Calculated properties

Crystal  Symmetry  Case  Functional  Remark  Result
ordered Ta$_{0.75}$Nb$_{0.25}$W  I4mm  -  WC  doubtful: it includes the strain energy of another functional's geometry  formation energy -0.07 eV/atom
Pb$_6$SSe$_3$Te$_2$  Pmm2  Au-for-Pb substitution (site 1 of 6), sublattice concentration 1/24  MACE-MPA-0 (machine-learned potential)  -  substitution energy 1.25 eV
CaNiIn$_2$  Cmcm  (001) surface, slab thickness = 3.8 Å  AM05  doubtful: it includes the strain energy of another functional's geometry  surface energy 1.23 J/m2
SnPtS$_3$Se  C2/m  -  DFT (LDA)  -  theoretical widest gap near the Fermi level 0.530 eV; theoretical gap between filled and empty levels 0.530 eV
FrPbCO$_3$F  P$\bar{6}$m2  (11$\bar{2}$0) surface, slab thickness = 8.1 Å  hybrid DFT (HSE06)  doubtful: the cells may differ in a second way, such as a distortion that only some of them made, so their differences needn't come from the stated change  theoretical band gap 4.67 eV
K$_2$SrNiN$_6$O$_{12}$  Fm$\bar{3}$  neutral vacant N site, supercell of 44 atoms  PBEsol+U  -  net spin moment of the cell 5 μB; largest spin moment on one atom 1.574 μB
AuCuIn  I4/mmm  (001) surface, slab thickness = 13.6 Å  DFT (r2SCAN)  -  density of states within about 0.2 eV of the Fermi level 0.322 states/eV per atom
Sc2Zn2O5  P-3m1  (10-10) surface, 8.3 Å film  DFT (r2SCAN)  -  ionization energy 6.08 eV